DFT results

omega-phase Zr / r2SCAN / density of electronic states g(E) within roughly 0.2 eV on either side of the Fermi level: 0.857 states/eV per atom / mean carrier speed at the Fermi energy: 3.482 10⁵ m/s
Au2B2La [I4/mmm] / PBEsol / density of electronic states g(E) within roughly 0.2 eV on either side of the Fermi level: 0.316 states/eV per atom / free-carrier plasma energy averaged over all directions: 4.671 eV / intraband plasma energy for polarisation parallel to the basal plane: 4.479 eV / c-axis Drude plasma frequency: 5.032 eV / mean ρ_0 × λ over crystal directions: 15.03 10⁻¹⁶ Ω m² / bulk resistivity × MFP, basal plane: 16.54 10⁻¹⁶ Ω m²
fcc Ca [Fm-3m], +2% biaxial strain in the (111) plane, other dimensions held / r2SCAN / density of electronic states g(E) within roughly 0.2 eV on either side of the Fermi level: 1.202 states/eV per atom / mean carrier speed at the Fermi energy: 4.808 10⁵ m/s / free-carrier plasma energy averaged over all directions: 4.748 eV / c-axis Drude plasma frequency: 4.872 eV / mean ρ_0 × λ over crystal directions: 12.72 10⁻¹⁶ Ω m² / bulk resistivity × MFP, basal plane: 13.17 10⁻¹⁶ Ω m²
RuMo [R-3m], on the lattice of RuRh / optB86b-vdW / density of electronic states g(E) within roughly 0.2 eV on either side of the Fermi level: 0.955 states/eV per atom / mean carrier speed at the Fermi energy: 6.077 10⁵ m/s
α-Ta / WC / density of electronic states g(E) within roughly 0.2 eV on either side of the Fermi level: 1.312 states/eV per atom / mean carrier speed at the Fermi energy: 6.119 10⁵ m/s
TiN [Fm-3m], on the lattice of HfN / PBEsol / density of electronic states g(E) within roughly 0.2 eV on either side of the Fermi level: 0.545 states/eV per atom / mean carrier speed at the Fermi energy: 5.802 10⁵ m/s / free-carrier plasma energy averaged over all directions: 6.591 eV / mean ρ_0 × λ over crystal directions: 6.796 10⁻¹⁶ Ω m² [experiment: unstrained TiN (Fm-3m): plasma energy = 7 eV]
CNNbV [P3m1] / r2SCAN / density of electronic states g(E) within roughly 0.2 eV on either side of the Fermi level: 0.506 states/eV per atom / mean carrier speed at the Fermi energy: 3.635 10⁵ m/s / free-carrier plasma energy averaged over all directions: 4.417 eV / intraband plasma energy for polarisation parallel to the basal plane: 4.459 eV / c-axis Drude plasma frequency: 4.334 eV / mean ρ_0 × λ over crystal directions: 10.11 10⁻¹⁶ Ω m²
D022 Al3V [I4/mmm], -2.4% uniaxial strain along [110], other dimensions held / PBEsol (remark: doubtful) / density of electronic states g(E) within roughly 0.2 eV on either side of the Fermi level: 0.196 states/eV per atom
CNNb2Zr2 [P4mm] / r2SCAN / density of electronic states g(E) within roughly 0.2 eV on either side of the Fermi level: 0.579 states/eV per atom
C2VZr [R-3m] / AM05 / density of electronic states g(E) within roughly 0.2 eV on either side of the Fermi level: 0.435 states/eV per atom / mean carrier speed at the Fermi energy: 4.060 10⁵ m/s / free-carrier plasma energy averaged over all directions: 4.482 eV / intraband plasma energy for polarisation parallel to the basal plane: 4.149 eV / c-axis Drude plasma frequency: 5.082 eV / mean ρ_0 × λ over crystal directions: 11.41 10⁻¹⁶ Ω m²
full-Heusler GeLiPd2, -3% uniaxial strain along [001], other dimensions held / LDA / density of electronic states g(E) within roughly 0.2 eV on either side of the Fermi level: 0.448 states/eV per atom / mean carrier speed at the Fermi energy: 6.976 10⁵ m/s
TaW2 [I4/mmm], on the lattice of W2Mo / PBE+SOC / density of electronic states g(E) within roughly 0.2 eV on either side of the Fermi level: 0.395 states/eV per atom / mean carrier speed at the Fermi energy: 7.896 10⁵ m/s